{"formula": "dried amorphous SiO2 surface with strained, exposed Si and a free OH density of 1.4 nm⁻²", "case": "O atom (bonded to C and Si, and to Si of the surface) of intact adsorbed SiPh(OMe)3, surface coverage 0.69 nm⁻²", "xc": "r2SCAN ΔSCF on r2SCAN+rVV10 geometries", "remark": "its lab check passed, but had no case like this; one small patch, and a learned potential made the glass; the surface is metastable, as it has a lower form; at best metastable, as a reacted form is lower", "O 1s BE (vs. E_vac of the adsorbate-free surface, one-point calibration to experiment) [eV]": 540.00, "O 1s chemical shift referenced to the substrate's own O 1s line [eV]": 1.83, "initial-state contribution to the O 1s core-level shift relative to the substrate peak [eV]": 2.17, "O 1s final-state shift vs. the substrate line [eV]": -0.34}
{"formula": "bare α-Al2O3 (0001) substrate", "case": "surface O atom (bonded to 3 Al, and to Ti of the adsorbate; 0.1 Å below the adsorbate-free surface's top heavy atom; O-Al 1.79 to 1.99 Å, O-adsorbate Ti 2.19 Å) beside intact adsorbed TiBr4, surface coverage 0.73 nm⁻²", "xc": "HSE06 ΔSCF on r2SCAN+rVV10 geometries", "remark": "its lab check passed, but had no case like this; partly dissociated, with a bond stretched by over 18%", "O 1s BE (vs. E_vac of the adsorbate-free surface, one-point calibration to experiment) [eV]": 536.00, "O 1s chemical shift referenced to the substrate's own O 1s line [eV]": 0.76}
{"formula": "hydroxylated ZnO(10-10) surface of wurtzite with 3.0 terminal OH, 3.0 bridging OH and 3.0 H2O molecules per nm²", "case": "surface O atom (bonded to 3 Zn, and to Mg of the adsorbate; 1.4 Å below the adsorbate-free surface's top heavy atom) beside the adsorbed product of the step O-H* + MgCp2 → O-Mg(C5H5)* + CpH, surface coverage 0.75 nm⁻²", "xc": "HSE06 ΔSCF on r2SCAN+rVV10 geometries", "remark": "its lab check passed, but had no case like this; the product may have lower forms", "O 1s BE (vs. E_vac of the adsorbate-free surface, one-point calibration to experiment) [eV]": 535.07, "O 1s chemical shift referenced to the substrate's own O 1s line [eV]": 0.12}
{"formula": "hydroxylated m-HfO2(-111) with terminal and bridging OH coverages of 2.3 and 2.3 nm⁻²", "case": "O atom (bonded to C, and to Hf of the surface; O-C 1.27 Å, O-surface Hf 2.26 Å) of intact adsorbed Co(CO)3(NO), surface coverage 0.76 nm⁻²", "xc": "HSE06 ΔSCF on r2SCAN+rVV10 geometries", "remark": "its lab check passed, but had no case like this; a bond of the surface opens", "O 1s BE (vs. E_vac of the adsorbate-free surface, one-point calibration to experiment) [eV]": 536.62, "O 1s chemical shift referenced to the substrate's own O 1s line [eV]": 1.43}
{"formula": "pristine rutile TiO2(110)", "case": "O atom (in C5H7O2; bonded to C, and to Ti of the surface; one of 2 alike) of reacted acetylacetone (enol) (split into C5H7O2 (on Ti) and H (on O)), surface coverage 0.87 nm⁻²", "xc": "PBEsol ΔSCF on r2SCAN+rVV10 geometries", "remark": "other products may be lower", "O 1s BE (vs. E_vac of the adsorbate-free surface, one-point calibration to experiment) [eV]": 537.47, "O 1s chemical shift referenced to the substrate's own O 1s line [eV]": 1.36}
{"formula": "hydroxylated hexagonal La2O3(0001) with a surface OH concentration of 10.0 × 10¹⁴ cm⁻²", "case": "surface O atom (bonded to 2 H and 2 La; donating 2 H bonds to O; 0.3 Å above the adsorbate-free surface's top heavy atom) beside reacted acetic acid (split into C2H3O2 (on La) and H (on O)), surface coverage 0.83 nm⁻²", "xc": "HSE06 ΔSCF on r2SCAN+rVV10 geometries", "remark": "its lab check passed, but had no case like this; one of several forms of this termination; the surface is metastable, as it has a lower form; other products may be lower; a little less sure, as it converged slowly", "O 1s BE (vs. E_vac of the adsorbate-free surface, one-point calibration to experiment) [eV]": 536.12}
{"formula": "hydroxylated monoclinic ZrO2(-111), with 4.5 bridging OH per nm²", "case": "O atom (bonded to C, and to Zr of the surface) of intact adsorbed W(CO)6, coverage 0.75 per nm²", "xc": "r2SCAN ΔSCF on r2SCAN+rVV10 geometries", "remark": "its lab check passed, but had no case like this", "O 1s BE (vs. E_vac of the adsorbate-free surface, one-point calibration to experiment) [eV]": 539.04, "O 1s chemical shift referenced to the substrate's own O 1s line [eV]": 4.38, "initial-state contribution to the O 1s core-level shift relative to the substrate peak [eV]": 3.69, "O 1s final-state shift vs. the substrate line [eV]": 0.69}